[PBEsol] B2NP [P-4m2]: bulk elastic modulus = 232 GPa
[r2SCAN+rVV10] MnCo2Al4 [R-3m] (remark: not the ground state): DOS near EF (about ±0.2 eV) = 0.363 states/eV per atom, spin polarization around the Fermi energy = -28.10 %, largest local magnetic moment (spin contribution) = 3.255 μB
[evGW@r2SCAN] ordered Zn0.5Mg0.5Se0.25Te0.75 [R3m], +2% uniaxial deformation along [11-20]: computed minimum direct band gap = 3.003 eV
[HSE06] Pb6Se3S2 [C2/m]: mixing energy relative to Pb6S5 and Pb6Se5 in the C2/m structure = 7.344 meV atom⁻¹
[SevenNet-l3i5 (machine-learned potential)] ordered WTiGe1.5Si2.5 [P4mm]: elastic modulus C44 = 85.00 GPa, VRH Poisson's ratio = 0.333, longitudinal acoustic velocity (polycrystalline average) = 5.765 km/s, aggregate shear-wave velocity VS = 2.885 km/s, Debye temperature ΘD from the average sound velocity = 395.2 K
[PBEsol] LiMgLaPd2 [I-4m2], uniaxial [100] strain of +1.6%, laterally clamped: DOS near EF (about ±0.2 eV) = 0.487 states/eV per atom, strain energy = 1.471 meV atom⁻¹, uniaxial normal stress (compression negative) = 1.479 GPa
[HSE06] CsCaBN2 [I-4m2]: computed minimum direct band gap = 1.561 eV
[HSE06] ordered Ta0.5Nb0.5W4Mo [P-1]: computed bandgap energy = 0.00 eV
[rigid-ion Morse (force field)] post-perovskite MgGeO3, +1.5% uniaxial deformation along [010]: strain energy = 1.974 meV atom⁻¹, uniaxial normal stress (compression negative) = 4.474 GPa
[r2SCAN+D3(BJ)] GaAsSiSe [P3m1]: computed bandgap energy = 1.06 eV
[PBEsol] ordered ZnSn0.5Si0.5N2 [I-4], (001) plane strained biaxially by +2%: cell volume per atom = 11.9 Å³ per atom
[MS-PBEl] SrPdZn4 [P-6m2]: DOS near EF (about ±0.2 eV) = 0.514 states/eV per atom
[HSE06] ScZrN [P-6m2], (11-20) plane strained biaxially by +0.75%: computed bandgap energy = 0.00 eV
[HSE06] ordered MgPbS0.5Se1.5 [P3m1], keeping the Mg2Hg2SSe3 lattice: computed minimum direct band gap = 1.680 eV
[r2SCAN] Cu3TaS3Te [R3m], +1.12% shear strain between [0001] and [1-100]: strain energy = 0.287 meV atom⁻¹, τ_shear = 0.372 GPa
[PBEsol] Ga6SbAs5 [Cm]: cell volume per atom = 23.9 Å³ per atom